Calculated properties

When a 2D sheet of 2H-PbI<sub>2</sub> (3 layers) is calculated with r2SCAN+rVV10, the ionization potential (IP) is 6.45 eV.